Computed values

compound; case; functional; remark; result
zinc blende AlN with Fe on 8.33% of the cation sites; stress-free, one quasi-random Al44Fe4N48 cell; r²SCAN+rVV10; not checked against measurements; energy relative to the wurtzite phase 44.1 meV per formula unit
H at an interstitial site in amorphous In-Si oxide (In:Si = 14:1 at. ratio); q = +1, H attached to an O that binds In at 2.12 Å, 2.31 Å and 2.36 Å, with the second-nearest O 1.66 Å from H; DFT (r2SCAN); "a learned potential made the glass; this method's wavenumbers just missed their lab check"; "harmonic O-H stretch wavenumber 3073 cm-1; O-H bond length 0.998 Å; Bader charge of H 0.62 e"
AlN, layered hexagonal, buckling suppressed by constraint, Y dopant on 8.33% of cation sites; in-plane lattice fixed to that of wurtzite (0001) at -2% biaxial strain, one Al44Y4N48 special quasirandom structure; r²SCAN+rVV10; -; "volume per cation site 19.46 Å³; c/a ratio 1.504; mean in-plane stress (positive if tensile) -44.4 GPa"
gas-phase dissociative ionization e⁻ + WCl4(OiPr)2 → WCl3(OiPr)2⁺ + Cl + 2 e⁻; -; ωB97M-V//ωB97X-D3(BJ); not checked against measurements; thermochemical threshold energy at 0 K 9.76 eV